crystal; symmetry; theory; surface formation energy of the most favourable termination of the easiest face at the N-rich extreme [J m-2]; work function Φ for the most stable facet and termination at the N-rich limit [eV]
monoclinic Sc₂Hf₂N₃; C2/m; r²SCAN; 1.77; 3.05